CuSbAs2 [P-4m2, #115] (face: (0 0 1)) was studied in r2SCAN+rVV10, where its proportion of the equilibrium crystal habit covered by {001} faces equals 0.0 %. Within RPBE, the ordered In0.75Ga0.25Bi(221) surface [P-43m, #215] is found to have a surface formation energy of 0.2 J m-2.